1. monoclinic CoAgCsF4 (space group P2_1/c): PBE+U net magnetic moment μ 0.4 μ_B/atom
2. rutile vanadium dioxide, on the lattice of TiO2: r2SCAN net magnetic moment μ 0.3 μ_B/atom
3. trigonal FePdLiF6 (space group P-31c): PBE+U net magnetic moment μ 0.3 μ_B/atom
4. monoclinic manganese phosphorus trisulfide (MnPS3) (space group C2/m), +1% biaxial strain in the (001) plane: LDA+U net magnetic moment μ 0.0 μ_B/atom
5. RhFe (space group Cmmm): WC net magnetic moment μ 1.6 μ_B/atom; vs measured: RhFe (CsCl-type, Pm-3m): saturation moment per atom = 1.85 μB (polycrystal, 52.0 at.% Rh; high-temperature ferromagnetic phase, extrapolated to 0 K, magnetization)
6. beta-cobalt: PBEsol net magnetic moment μ 1.6 μ_B/atom; vs measured: saturation moment per atom = 1.74 μB (fcc, saturation magnetization)
7. orthorhombic Cu2Co3 (space group Immm), +1.6% uniaxial strain along [100]: LDA net magnetic moment μ 0.9 μ_B/atom
8. tetragonal molybdenum dioxide: PBE net magnetic moment μ 0.7 μ_B/atom
9. hexagonal Ni6B2Sn5 (space group P-62m): PBE net magnetic moment μ 0.0 μ_B/atom
10. monoclinic Ta2YTiO8 (space group C2): PBEsol net magnetic moment μ 0.1 μ_B/atom
11. Cr2PbGeI2, sheet, +0.5% biaxial strain in its plane: PBEsol net magnetic moment μ 1.4 μ_B/atom
12. trigonal Sn2VSe6 (space group P-3m1), +1.12% shear strain between [1-100] and [0001]: PBE+D3(BJ) net magnetic moment μ 0.1 μ_B/atom